At the PBEsol level, the band of the free N-H stretch of hydrogen-bonded NH2 bonded to Hf and Si (the higher in wavenumber of 2 such; one mode per cell) at the reacting site after the step N-HfCl(NH2)2* + NH3 → N-Hf(NH2)3* + HCl (earlier: HfCl4 binds at N-H and loses Cl as HCl, then NH3 replaces the grafted group's Cl with NH2, releasing HCl (twice)) on (0001) face of beta-Si3N4 carrying 6.0 NH2 sites and 6.0 NH sites per nm² (in-plane cell area of 1.5 nm²) (remark: such values missed their lab check in r2SCAN+rVV10; the product may have lower forms) shows a harmonic frequency of 3468 1/cm. At the PBEsol level, the band of the O-H stretch of weakly hydrogen-bonded OH bonded to Al (4 modes per cell) at the reacting site before the step O-H* + HfCl4 → O-HfCl3* + HCl on (10-10) surface of AlN with one OH group bonded to each outermost aluminum and one hydrogen atom to each outermost nitrogen (in-plane cell area of 0.9 nm²) shows an intensity-weighted mean harmonic frequency of 3615 1/cm. According to PBEsol, the band of the O-H stretch of hydrogen-bonded OH bonded to Hf (mixed with the O-H stretch of weakly hydrogen-bonded OH bonded to Si; one mode per cell) at the reacting site after the step O-HfBr3* + H2O → O-HfBr2(OH)* + HBr (earlier: HfBr4 binds at O-H and loses Br as HBr) on α-cristobalite SiO2(101) with a single-silanol density of 4.9 nm⁻² (in-plane cell area of 1.6 nm²) (remark: such values missed their lab check in r2SCAN+rVV10; the product may have lower forms) has a harmonic frequency of 3389 1/cm. According to r2SCAN+rVV10, a loss peak (mostly the Si-H stretch of SiH bonded to three Si) in the infrared difference spectrum (after less before, reacting groups only, field normal to the surface, 20 cm-1 line width) of the step Br* + H* → HBr(g) (at two bonded surface atoms (Ge-Br and Ge-H)) on Si(110) covered with hydrogen except at the reacting site (in-plane cell area of 1.3 nm²) (remark: the product may have lower forms) has a harmonic frequency of 2181 1/cm. According to r2SCAN+rVV10, the band of the bend of OH bonded to Ga (mixed with the bend of OH bonded to two Zn; one mode per cell) at the reacting site before the step O-H* + O-SiH2(NEt2)* → (O)2SiH2* + HNEt2 (earlier: SiH2(NEt2)2 binds at O-H and loses NEt2 as HNEt2) on amorphous InGaZnO4 with 6.9 OH per nm² (1.2 nm² cell) (remark: such values missed their lab check in r2SCAN+rVV10; one small patch, and a learned potential made the glass) has a harmonic frequency of 826 1/cm. At the rev-vdW-DF2 level, the band of the bend of OH bonded to two Hf (mixed with the antisymmetric Hf-O stretch of O bonded to two Hf; the 2nd highest in wavenumber of 4 such; 2 modes per cell) at the reacting site after the step O-H* + HfCl4 → O-HfCl3* + HCl on OH-terminated amorphous HfO2 (6.7 OH nm⁻²) (in-plane cell area of 1.2 nm²) (remark: such values missed their lab check in r2SCAN+rVV10; one small patch, and a learned potential made the glass; the product may have lower forms) shows an intensity-weighted mean harmonic frequency of 803 1/cm. According to r2SCAN+rVV10, the band of the rock of SiH2 bonded to C and Si (mixed with the motion of the slab's own bonds; one mode per cell) at the reacting site after the step SiH3CH3(g) → SiH2CH3* + H* (at the two atoms of one dimer (bare Si and bare Si)) on clean Si0.25Ge0.75(001)(2×1) (in-plane cell area of 2.5 nm²) (remark: the product may have lower forms) has a harmonic frequency of 451 1/cm. At the RPBE at r2SCAN's lattice level, the (P_N–S_N) defect complex in wurtzite GaN (P6_3mc) (charge +1, C1 symmetry, local vibrational mode: the highest of 3, in a phonon gap) (remark: its lab check passed, but had no case like this) shows a harmonic vibrational frequency of 492 1/cm. At the rev-vdW-DF2 level, the band of the umbrella of CH3 bonded to O (one mode per cell) at the reacting site before the step OMe* → O* + CH3* (earlier: OMe is adsorbed alone) on pristine Mo(110) (in-plane cell area of 1.1 nm²) (remark: such values missed their lab check in r2SCAN+rVV10) shows a harmonic frequency of 1400 1/cm. According to RPBE at r2SCAN's lattice, the (N_O–Ti_Zr) defect complex in baddeleyite (ZrO2) (charge +2, at a 3-fold site of O, C1 symmetry, local vibrational mode: the only one, mainly a stretch of O-N) (remark: its lab check passed, but had no case like this) has a harmonic vibrational frequency of 999 1/cm. At the rev-vdW-DF2 level, the band of the antisymmetric Ti-Cl stretch of Cl bonded to Rh and Ti (one mode per cell) at the reacting site after the step TiCl3* → TiCl2* + Cl* (earlier: TiCl4 dissociates at its bond to Cl) on pristine Rh(111) (in-plane cell area of 1.0 nm²) (remark: such values missed their lab check in r2SCAN+rVV10; the product may have lower forms) shows a harmonic frequency of 381 1/cm. At the r2SCAN+rVV10 level, the band of the rock of CH2 bonded to C and three Ru (one mode per cell) at the reacting site before the step Et* → CH2=CH2* + H* (earlier: Et is adsorbed alone) on pristine Ru(0001) (in-plane cell area of 1.0 nm²) (remark: such values missed their lab check in r2SCAN+rVV10) shows a harmonic frequency of 616 1/cm and a harmonic vibrational frequency upon H-to-D isotopic substitution of 462 1/cm. According to HSE06 at r2SCAN's lattice, interstitial O next to interstitial O in zinc-blende SiGe (F-43m) (an ordered alloy, charge 0, Cs symmetry, local vibrational mode: the highest of 7, mainly a stretch of Si-O) has a harmonic vibrational frequency (64-site supercell, single k-point) of 987 1/cm. At the r2SCAN level, the (Y_La–H_i) defect complex in hexagonal La2O3 (charge -1, Cs symmetry, local vibrational mode: the highest of 4) shows a harmonic vibrational frequency of 1007 1/cm, a harmonic vibrational frequency (70-site supercell, single k-point) of 1013 1/cm and a harmonic wavenumber with deuterium substituted for the hydrogen atom of the defect of 733 1/cm. At the RPBE level, C on S's site next to W on Mo's site in 2H-MoS2 (P63/mmc) (2H polytype, at the measured lattice, charge 0, Cs symmetry, local vibrational mode: the 3rd highest of 3) shows a harmonic vibrational frequency of 599 1/cm. According to rev-vdW-DF2, the band of the antisymmetric C-H stretch of CH3 bonded to N (3 modes per cell) at the reacting site after the step SiMe3(NMe2) → SiMe3* + NMe2* on θ_O = 0.5 ML on W(110), threefold hollow sites, (2×1) (in-plane cell area of 1.1 nm²) (remark: such values missed their lab check in r2SCAN+rVV10; the product may have lower forms) has an intensity-weighted mean harmonic frequency of 2990 1/cm. According to r2SCAN+rVV10, a gain peak (mostly the Ge-H stretch of GeH bonded to three Ge) in the infrared difference spectrum (after less before, reacting groups only, field normal to the surface, 20 cm-1 line width) of the step Ge-H* + MoO2Cl2 → Ge-MoO2Cl* + HCl on Ge(111) with 100% of its topmost atoms present as Ge–H (one H each) (in-plane cell area of 1.2 nm²) (remark: the product may have lower forms) has a harmonic frequency of 2074 1/cm. At the r2SCAN level, the (Al_Y–N_O) defect complex in bixbyite Y2O3 (charge +2, C1 symmetry, local vibrational mode: the highest of 5, mainly a stretch of O-N) (remark: its lab check passed, but had no case like this) shows a harmonic vibrational frequency of 950 1/cm, a harmonic LVM frequency (defect nitrogen as ¹⁵N instead of ¹⁴N) of 934 1/cm and a ¹⁸O-labelled mode wavenumber in the harmonic approximation (label replacing one ¹⁶O at 1.41 Å from the N of the defect) of 925 1/cm. According to RPBE at r2SCAN's lattice, the (C_Si–Mg_Si) defect complex in 4H-SiC (4H polytype, charge -2, C1 symmetry, local vibrational mode: the 3rd highest of 4, mostly of atoms other than the defect's C, in a phonon gap) (remark: its lab check passed, but had no case like this) has a harmonic vibrational frequency of 659 1/cm. At the r2SCAN+rVV10 level, a gain peak (mostly the rock of CH3 bonded to N; the 4th highest in wavenumber of 4 such) in the infrared difference spectrum (after less before, reacting groups only, field normal to the surface, 20 cm-1 line width) of the step SiMe2(NMe2)2 → SiMe2(NMe2)* + NMe2* on bare α-Al2O3(0001) (1.4 nm² cell) (remark: such values missed their lab check in r2SCAN+rVV10; other bonds also changed, which the equation doesn't show; the product may have lower forms) shows a harmonic frequency of 1155 1/cm.